Computed values

| crystal | case | theory | remark | result |
|---|---|---|---|---|
| reaction MoH2(EtCp)2* + O* → MoH2(cyclo[C(CHCH3)CHCHCHCH])(EtCp)* + OH* on Mo(110) | - | harmonic transition-state theory on optB88-vdW//rev-vdW-DF2 | the same calculation in rev-vdW-DF2 missed its lab check on barriers | log10 of the forward rate constant in s⁻¹ at 200 °C, per site at unit coverages -1.6; log10 of the forward rate constant in s⁻¹ at 300 °C, per site at unit coverages 0.9; log10 of the forward rate constant in s⁻¹ at 400 °C, per site at unit coverages 2.6; log10 of the reverse rate coefficient in s⁻¹ per surface site at 300 °C, for unit coverages of the reacting species 5.0 |
| reaction Ru(CH2CHCHCH2)(PhEt)* → Ru(cyclo[C(CHCH3)CHCHCHCHCH])(CH2CHCHCH2)* + H* on Ru(0001) precovered with 10.1 H per nm² | 1.59 nm² cell, PhEt: ethylbenzene | harmonic transition-state theory on rev-vdW-DF2 | this method missed its lab check on clean surfaces' barriers; the search may have missed a lower arrangement of the layer; may be too fast, as any rise to the separated fragments isn't counted | log10 of the forward rate constant in s⁻¹ at 200 °C 9.0; log10 of the forward rate constant in s⁻¹ at 300 °C 9.6; log10 of the forward rate constant in s⁻¹ at 400 °C 10.0; log10 of the reactive uptake coefficient at 300 °C, excluding site blocking by the layer 0.0 |